exit-channel complex of the gas-phase RuOF<sub>4</sub> + Al(CH<sub>3</sub>)<sub>2</sub>Cl → RuOClF<sub>3</sub> + Al(CH<sub>3</sub>)<sub>2</sub>F ligand exchange, spin singlet by PW6B95-D3(BJ)//ωB97X-D3(BJ) (remark: not checked against measurements) => enthalpy change from the free reactants at 298 K -165.6 kJ/mol
ScBr<sub>3</sub>···CH<sub>3</sub>CH(CH<sub>3</sub>)OH reactant complex on the gas-phase protonolysis pathway to Sc(CH<sub>3</sub>CH(CH<sub>3</sub>)O)Br<sub>2</sub> + HBr, spin singlet by r2SCAN-D4//ωB97X-D3(BJ) (remark: not checked against measurements) => enthalpy change from the free reactants at 298 K -150.6 kJ/mol
intermediate complex on the reactant side of the transition state for the gas-phase insertion AlH(CH<sub>3</sub>)<sub>2</sub> + SiHCl → AlH(SiHClCH<sub>3</sub>)(CH<sub>3</sub>), spin singlet by PBE0-D3(BJ)//ωB97X-D3(BJ) (remark: not checked against measurements) => enthalpy change from the free reactants at 298 K -175.0 kJ/mol
reactant complex of the gas-phase abstraction W((CH3)3CN)2(N(CH3)2)2 + H → W(CH3C(CH2)(CH3)N)((CH3)3CN)(N(CH3)2)2 + H2, spin-1/2 state by PBE0-D3(BJ)//ωB97X-D3(BJ) (remark: not checked against measurements) => enthalpy change from the free reactants at 298 K -40.2 kJ/mol
pre-reactive complex for the protonolysis reaction BCl<sub>3</sub> + CH<sub>3</sub>C(O)OH → BCl<sub>2</sub>OC(CH<sub>3</sub>)(O) + HCl in the gas phase, spin singlet by PW6B95-D3(BJ)//ωB97X-D3(BJ) (remark: not checked against measurements) => enthalpy change from the free reactants at 298 K -51.3 kJ/mol
pre-reactive complex for the protonolysis reaction Mo(NH<sub>2</sub>)<sub>3</sub>Cl<sub>2</sub> + NH<sub>3</sub> → Mo(NH<sub>2</sub>)<sub>4</sub>Cl + HCl in the gas phase, spin-1/2 state by PBE0-D3(BJ)//ωB97X-D3(BJ) (remark: not checked against measurements) => enthalpy change from the free reactants at 298 K -47.7 kJ/mol
product complex of the gas-phase oxygen transfer NbHCp2 + N2O → NbH(O)Cp2 + N2, S = 1 by r2SCAN-D4//ωB97X-D3(BJ) (remark: not checked against measurements) => enthalpy change from the free reactants at 298 K -152.1 kJ/mol
product complex of the gas-phase ligand exchange Ta((CH3)3CN)(N(CH3)2)3 + AlH(CH3)2 → TaH((CH3)3CN)(N(CH3)2)2 + Al(N(CH3)2)(CH3)2, spin singlet by r2SCAN-D4//ωB97X-D3(BJ) (remark: not checked against measurements) => enthalpy change from the free reactants at 298 K -180.7 kJ/mol